With optPBE-vdW, we obtain for In2S2Te in I41md, tetragonal (remark: doubtful) a hole effective mass (harmonic mean over directions) of 2.466 m0.